DFT results

compound & symmetry & system & functional & remark & result & experiment \\
\hline
La2Ir3InSi4 & P-4m2, No. 115 & under an applied pressure of 1.5 GPa & r2SCAN & - & lattice constant a 4.253 Å; lattice constant c 10.22 Å; density 9.721 g/cm³; mean distance to the nearest neighbour 2.604 Å; mean distance from the In site to its 4 nearest neighbours 2.630 Å & - \\
KAl6 & Pm-3m, No. 221 & - & PBEsol & without LO-TO splitting & top optical phonon 510 cm-1 & - \\
C6H4BCl3N2Se & C2/m, No. 12 & - & LDA & - & calculated band gap 1.64 eV & - \\
BaMgSeSO8 & R3, No. 146 & under an applied pressure of 2.5 GPa & HSE06+BSE & - & binding energy of the lowest direct exciton 2.032 eV; energy of the lowest bright exciton 5.694 eV; refractive index at 589 nm with excitons 1.758 & - \\
Pt5SnSb & P4/mmm, No. 123 & - & PBEsol & - & density of states within about 0.2 eV of the Fermi level 0.434 states/eV per atom & - \\
Mn2Pd3Al & P4mm & spins ferromagnetic & PBEsol & - & volume 14.3 Å³/atom & - \\
TaNbO5 & Pm & +0.8% biaxial strain in the (001) plane & LDA & doubtful & hole mass (harmonic mean over directions) 2.069 m_e & - \\
W2RuCo2Si4 & P3m1, No. 156 & - & PBEsol & - & volume 14.3 Å³/atom & - \\
Lu6TaO12 & R-3, No. 148 & under biaxial strain of -2% in the (0001) plane & PBEsol & - & density of states within about 0.4 eV of the Fermi level 0.439 states/eV per atom; energy relative to the unstrained cell 11.69 meV/atom; mean in-plane stress, positive in tension -7.299 GPa & - \\
MoPt2 & Immm, No. 71 & under biaxial strain of -2% in the (010) plane & r2SCAN+SOC & - & density of states within about 0.2 eV of the Fermi level 0.589 states/eV per atom; mean Fermi velocity 5.360 10⁵ m/s & - \\
Ca2MgAg4Al3 & P-4m2 & - & PET-MAD-S 1.6 (machine-learned potential) & without LO-TO splitting & top optical phonon 289 cm-1 & - \\
Mg5CuNi2O8 & P4/mmm, No. 123 & - & OFR2 & - & density of states within about 0.4 eV of the Fermi level 0.117 states/eV per atom; spin polarisation near the Fermi level 31.96 %; largest spin moment on one atom 1.612 μB & - \\
CuIn2Bi & R3m, No. 160 & under an applied pressure of 1.5 GPa & WC & - & volume 23.9 Å³/atom & - \\
ZnIn2GeO6 & P4/mmm, No. 123 & - & PBEsol & - & density of states within about 0.2 eV of the Fermi level 0.179 states/eV per atom & - \\
RuPt2Ni2Ga5 & P4mm, No. 99 & - & SevenNet-l3i5 (machine-learned potential) & - & volume 13.9 Å³/atom & - \\
C12H12S4 & P2_1/c, No. 14 & under an applied pressure of 4 GPa & r2SCAN+D3(BJ) & - & longest distance from H to its first shell of neighbours 1.093 Å; change in volume -14.74 % & - \\
La2CoPt3Ge4 & P-4m2 & no spin & r2SCAN & - & density of states within about 0.4 eV of the Fermi level 0.593 states/eV per atom & - \\
CSe2 & P42/mnm & at 3 GPa & GLLB-SC & doubtful & hole mass (harmonic mean over directions) 0.593 m_e & - \\
K2Te5 & C2/m, No. 12 & - & r2SCANh & - & volume 37.9 Å³/atom & - \\
Ti3TaCo4Ge4 & Pmm2, No. 25 & - & PBEsol & - & density of states within about 0.4 eV of the Fermi level 0.911 states/eV per atom & - \\
MgPb3S3Se & R3m & - & r2SCAN & - & mean electron mass 0.28 m_e & - \\
CaTiPt6 & P4/mmm & - & r2SCAN & - & volume 15.9 Å³/atom & - \\
CdZn3Se3Te & Imm2, No. 44 & - & r2SCAN & - & energy of formation -0.73 eV/atom & - \\
γ-MoC & P-6m2, No. 187 & shear strain of +5.4% between the [0001] and [11-20] directions & PBEsol+DMFT & - & calculated band gap 0.00 eV & unstrained MoC (phase not stated): band gap = 0 eV (a metal, no gap) \\
AgCu & P21/m & +0.75% uniaxial strain along [001] & TM & - & density of states within about 0.2 eV of the Fermi level 0.315 states/eV per atom & - \\
CoNi2 & C2/m, No. 12 & - & MEAM (force field) & - & bulk modulus 198 GPa & - \\
LaAlHfO5 & C2/c & - & MACE-MPA-0 (machine-learned potential) & - & volume 13.4 Å³/atom & - \\
La2YO2 & I4/mmm, No. 139 & - & LDA & - & energy of formation -2.22 eV/atom & - \\
SnGe3S4 & R-3m, No. 166 & - & r2SCAN & - & volume 20.8 Å³/atom & - \\
CsEuTe2 & P6_3/mmc, No. 194 & -2.4% uniaxial deformation along [0001] & r2SCAN & - & net moment 1.50 μB/atom & - \\
Ba2GeSe2S2 & P2_1/m, No. 11 & in the Ba2SiSe2S2 lattice & r2SCAN & - & mean electron mass 0.59 m_e & - \\
Y2CoCrO6 & R-3, No. 148 & - & PBEsol & - & lattice constant a 5.366 Å; lattice constant c 12.37 Å; density 6.213 g/cm³; mean distance to the nearest neighbour 1.966 Å & - \\